Nb_Hf in ordered Hf0.5Ti0.5O2 in P-1 (growth conditions giving the lowest defect formation energy) was studied in r2SCAN with HSE06 band edges, where its formation energy ΔEf with the Fermi level at the center of the bandgap equals -0.90 eV. Within r2SCAN with HSE06 band edges, Nb_Zr in O9 Pb3 Ti2 Zr1 in Cm (growth conditions giving the lowest defect formation energy) (remark: further charges may be stable) is found to have a formation energy ΔEf with the Fermi level at the center of the bandgap of -0.44 eV. Within r2SCAN+rVV10 with HSE06 band edges, PbSe(110) (Fm-3m) on MoO3(100) (Pnma) (remark: this method missed its lab check) is found to have a CBO (film − the substrate) of 0.05 eV. Within r²SCAN, Au1 Ca2 Ga4 Pd3 in P-4m2 is found to have an abs(CQ) for Au of 151 MHz and a position of the highest-frequency peak in the gold NQR spectrum of 75.4 MHz. Within r²SCAN, Ba1 Ga5 Pt2 in Immm is found to have a platinum electric field gradient (Vzz) of 2.30 ×10²¹ V/m² and a η of the EFG at Pt of 0.17. a bilayer with SnSe2 on top of BiTeI was studied in r2SCAN+rVV10 with HSE06 band edges, where its CBO (top layer − the bottom layer) equals 0.295 eV. Within r2SCAN + SOC, VCoRuAl in F-43m is found to have an orbital moment of Ru for c-axis magnetisation of 0.003 μB and an orbital moment μL of Co for spins parallel to the a axis of 0.040 μB. Within r²SCAN, B1 O2 Rb1 in R-3c (evaluated at temperature T = 300 K) is found to have a four-phonon percentage of the total scattering rate of heat-carrying phonons of 6 and an off-diagonal contribution to lattice thermal conductivity in percent of 27. Within r2SCAN+rVV10, CeAs in Fm-3m is found to have a Ce 4f-band center vs. EF (occupied states) of -0.25 eV. Within r²SCAN, Ir1 Zn2 in Cmcm is found to have an iridium electric field gradient (Vzz) of -16.1 ×10²¹ V/m², a η of the EFG at Ir of 0.14, an abs(CQ) for Ir of 317 MHz and a position of the highest-frequency peak in the iridium NQR spectrum of 159 MHz. The 193Ir Mössbauer effect in Ir1 Nb1 Ru2 in P4/mmm was studied in r²SCAN, where its Mössbauer quadrupole splitting of iridium equals -0.62 mm/s, its iridium electric field gradient (Vzz) equals -4.01 ×10²¹ V/m² and its η of the EFG at Ir equals 0.00. Valence-band holes in Al1 P1 Se4 in P-42c was studied in HSE06 + SOC, where its maximum power factor per unit relaxation time (PF/τ) for Seebeck magnitudes ≥ 100 μV/K at 300 K equals 3.4 ×10¹⁰ W/(m K² s). B4 Ca1 Co4 in P42/n was studied in r2SCAN + SOC, where its anisotropy constant K equals 0.12 MJ/m³ and its E_MCA equals 0.035 meV per magnetic atom. Within HSE06 + SOC, pyrite-type RuTe2 is found to have an intrinsic S at 600 K of -314 uV/K and an intrinsic S at 900 K of -244 uV/K. Within r²SCAN, Ca5AuZn2 in I4/mcm is found to have a gold electric field gradient (Vzz) of -12.0 ×10²¹ V/m², a η of the EFG at Au of 0.00, an abs(CQ) for Au of 158 MHz and a position of the highest-frequency peak in the gold NQR spectrum of 79.2 MHz. Within r2SCAN with HSE06 band edges, C_Zr in ordered Hf0.5Zr0.5O2 in Cmmm (growth conditions giving the lowest defect formation energy) is found to have a formation energy in the +4 charge state with the Fermi level at the valence band maximum of -0.93 eV, a formation energy in the +3 charge state with the Fermi level at the valence band maximum of 0.15 eV, a formation energy in the +1 charge state with the Fermi level at the valence band maximum of 1.57 eV, a formation energy in the 0 charge state with the Fermi level at the valence band maximum of 2.51 eV, a formation energy in the -1 charge state with the Fermi level at the valence band maximum of 7.78 eV and a formation energy in the -2 charge state with the Fermi level at the valence band maximum of 11.28 eV.